Calculated properties

According to HSE06, the Al_Si–Cr_i center in diamond cubic Si (charge +1, spin 2, about Cs symmetry, nucleus: Si with 4 Si at 2.33 to 2.36 Å, 4.86 Å from the atom with the most spin, mean of 2 alike) has a net spin on the atom (in its Voronoi cell) of 0.008 electrons, a net s spin on the atom (in its PAW sphere) of 0.002 electrons and a net d spin on the atom (in its PAW sphere) of 0.001 electrons.